inverse spinel Zn₂SnO₄ in No. 91, gadolinium-on-zinc substitution (GdZn), Wyckoff 4c, CN = 4 (O), d_avg = 1.99 Å by r2SCAN meta-GGA => shortest Gd–O separation, defect charge +1 2.13 angstrom, displacement of Gd from the lattice site in charge state +1 0.02 angstrom
zircon-type ZrSiO₄, gadolinium-on-silicon substitution (GdSi) by HSE06 hybrid DFT => shortest Gd–O separation, defect charge +3 2.02 angstrom, displacement of Gd from the lattice site in charge state +3 1.55 angstrom, shortest Gd–O separation, defect charge +2 2.06 angstrom, displacement of Gd from the lattice site in charge state +2 1.37 angstrom, shortest Gd–O separation, defect charge +1 2.04 angstrom, displacement of Gd from the lattice site in charge state +1 0.69 angstrom
t-HfO₂, gadolinium-on-hafnium substitution (GdHf) by HSE06 hybrid DFT (remark: this charge state isn't settled) => shortest Gd–O separation, defect charge +1 2.20 angstrom, displacement of Gd from the lattice site in charge state +1 0.05 angstrom, shortest Gd–O separation, defect charge -1 2.26 angstrom, displacement of Gd from the lattice site in charge state -1 0.01 angstrom
zeta-Nb₂O₅, gadolinium-on-niobium substitution (GdNb) by HSE06 hybrid DFT => shortest Gd–O separation, defect charge 0 2.12 angstrom, displacement of Gd from the lattice site in charge state 0 0.36 angstrom, shortest Gd–O separation, defect charge -1 2.16 angstrom, displacement of Gd from the lattice site in charge state -1 0.19 angstrom, shortest Gd–O separation, defect charge -2 2.13 angstrom, displacement of Gd from the lattice site in charge state -2 0.12 angstrom
ferroelectric LiTaO₃, gadolinium-on-lithium substitution (GdLi) by r2SCAN meta-GGA (remark: this charge state isn't settled) => shortest Gd–O separation, defect charge +1 2.17 angstrom, displacement of Gd from the lattice site in charge state +1 0.40 angstrom
cubic Y₂O₃ in No. 206, gadolinium-on-yttrium substitution (GdY), Wyckoff 24d, CN = 6 (O), d_avg = 2.28 Å by DD-RSH-CAM (remark: this charge state isn't settled) => shortest Gd–O separation, defect charge +2 2.24 angstrom, displacement of Gd from the lattice site in charge state +2 0.19 angstrom, shortest Gd–O separation, defect charge 0 2.30 angstrom, displacement of Gd from the lattice site in charge state 0 0.01 angstrom, shortest Gd–O separation, defect charge -1 2.28 angstrom, displacement of Gd from the lattice site in charge state -1 0.13 angstrom
A-La₂O₃, gadolinium-on-lanthanum substitution (GdLa) by HSE06 hybrid DFT => shortest Gd–O separation, defect charge +2 2.23 angstrom, displacement of Gd from the lattice site in charge state +2 0.31 angstrom, shortest Gd–O separation, defect charge 0 2.28 angstrom, displacement of Gd from the lattice site in charge state 0 0.06 angstrom, shortest Gd–O separation, defect charge -1 2.25 angstrom, displacement of Gd from the lattice site in charge state -1 0.07 angstrom
ZrO₂ in No. 137, gadolinium-on-zirconium substitution (GdZr) by DD-RSH-CAM (remark: this charge state isn't settled) => shortest Gd–O separation, defect charge +1 2.20 angstrom, displacement of Gd from the lattice site in charge state +1 0.06 angstrom, shortest Gd–O separation, defect charge -1 2.26 angstrom, displacement of Gd from the lattice site in charge state -1 0.00 angstrom
rutile TiO₂ in No. 136, gadolinium-on-titanium substitution (GdTi) by HSE06 hybrid DFT => shortest Gd–O separation, defect charge +1 2.15 angstrom, displacement of Gd from the lattice site in charge state +1 0.56 angstrom, shortest Gd–O separation, defect charge -1 2.15 angstrom, displacement of Gd from the lattice site in charge state -1 0.28 angstrom
rhombohedral YOF, gadolinium-on-yttrium substitution (GdY) by DD-RSH-CAM (remark: this charge state isn't settled) => shortest Gd–O separation, defect charge +3 2.22 angstrom, displacement of Gd from the lattice site in charge state +3 0.23 angstrom, shortest Gd–O separation, defect charge +2 2.23 angstrom, displacement of Gd from the lattice site in charge state +2 0.19 angstrom, shortest Gd–O separation, defect charge 0 2.31 angstrom, displacement of Gd from the lattice site in charge state 0 0.02 angstrom
HfZrO4 in P21, Gd on Zr's site, an ordered alloy by r2SCAN meta-GGA => shortest Gd–O separation, defect charge 0 2.17 angstrom, displacement of Gd from the lattice site in charge state 0 0.05 angstrom